{"formula": "thermal ALD of MoSi2 on Si-terminated hexagonal MoSi2(10-11) from MoI4, then SiH4", "case": "doses: 10 Pa for 2 s then 100 Pa for 10 s, with 5 s purges", "xc": "a mean-field microkinetic model on r2SCAN+rVV10//rev-vdW-DF2 (worse than guessing on published processes)", "remark": "this model missed its lab check; growth from the precursor alone may be false; saturation is unsure, as dense layers rebuild the surface; unlimited, CVD-like growth from an endless supply of gas, with solid MoI2 favoured", "net Mo atom uptake per ALD cycle at 400 °C [atoms/nm²]": 500, "net Si atom uptake per ALD cycle at 400 °C [atoms/nm²]": 1000}
{"formula": "thermal ALD, film: Mo5Si3, starting surface: Mo5Si3(110), Si-terminated, pulse sequence: MoI4, SiH4, H2", "case": "doses: 10 Pa for 2 s then 100 Pa for 10 s then 100 Pa for 10 s, with 5 s purges", "xc": "a mean-field microkinetic model on RPBE//rev-vdW-DF2 (worse than guessing on published processes)", "remark": "this model missed its lab check; growth from the precursor alone may be false; some by-products' volatility is assumed; no growth of Mo5Si3; that may be false, as this functional puts deposition too far uphill", "net Mo atom uptake per ALD cycle at 100 °C [atoms/nm²]": 0.00, "net Si atom uptake per ALD cycle at 100 °C [atoms/nm²]": 0.00, "net Mo atom uptake per ALD cycle at 200 °C [atoms/nm²]": 0.00, "net Si atom uptake per ALD cycle at 200 °C [atoms/nm²]": 0.00, "net Mo atom uptake per ALD cycle at 300 °C [atoms/nm²]": 0.019, "net Si atom uptake per ALD cycle at 300 °C [atoms/nm²]": 0.038}
{"formula": "thermal ALD of Mo on Mo(111) from MoO2Br2, then Al(CH3)3", "case": "doses: 10 Pa for 2 s then 100 Pa for 10 s, with 5 s purges", "xc": "a mean-field microkinetic model on RPBE//rev-vdW-DF2 (worse than guessing on published processes)", "remark": "this model missed its lab check; a real surface may go on oxidising; saturation is unsure, as dense layers rebuild the surface; self-limited growth, with solid Al2O3 favoured; the cycles swing, perhaps falsely, and their mean is taken", "net Mo atom uptake per ALD cycle at 400 °C [atoms/nm²]": 0.82}
{"formula": "thermal atomic layer deposition of Mo3Si on Si-terminated Mo3Si(110) using Mo((CH3)3CN)2(N(CH3)2)2 followed by SiH4", "case": "doses: 10 Pa for 2 s then 100 Pa for 10 s, with 5 s purges", "xc": "a mean-field microkinetic model on r2SCAN+rVV10//rev-vdW-DF2 (worse than guessing on published processes)", "remark": "this model missed its lab check; growth from the precursor alone may be false; the model has no sink for the precursor's carbon, so any that stays limits growth; saturation is unsure, as dense layers rebuild the surface; unlimited, CVD-like growth from an endless supply of gas, off the film's composition, with solid Si3N4 favoured; the precursor alone deposits more if its residues can form a compound", "net Mo atom uptake per ALD cycle at 400 °C [atoms/nm²]": 1.0, "net Si atom uptake per ALD cycle at 400 °C [atoms/nm²]": 2.0}
{"formula": "thermal MoCl4–N2H4 ALD cycle for Mo2N on the Mo/N-terminated (001) face of β-Mo2N", "case": "doses: 10 Pa for 2 s then 100 Pa for 10 s, with 5 s purges", "xc": "a mean-field microkinetic model on rev-vdW-DF2 (worse than guessing on published processes)", "remark": "this model missed its lab check; the model lacks some of a nitride's states, so a lack of growth may be false; saturation is unsure, as dense layers rebuild the surface; no growth of Mo2N; that may be false, as this functional puts deposition too far uphill", "net Mo atom uptake per ALD cycle at 400 °C [atoms/nm²]": 0.010, "net N atom uptake per ALD cycle at 400 °C [atoms/nm²]": 0.010}